Simulation summary

HfZrSi2, (100) film, ~11 Å thick, indexed on the ordered crystal's axes, outermost Zr replaced by Ta | rSCAN | density of states within about 0.2 eV of the Fermi level: 0.403 states/eV per atom
HfSi (hafnium monosilicide), (100) film, ≈10 Å thick, Hf → Zr substitution at the outermost Hf sites | DFT-PBEsol | density of states within about 0.2 eV of the Fermi level: 0.561 states/eV per atom
WTiC2, (11-20) film, about 8 Å thick ({110} on the underlying cubic axes), with Hf for the outermost Ti | RPBE | density of states within about 0.2 eV of the Fermi level: 0.474 states/eV per atom
ZrTiSe4 [P2/m], sheet, 1-layer | PBE+D3(BJ) (remark: doubtful) | density of states within about 0.2 eV of the Fermi level: 0.167 states/eV per atom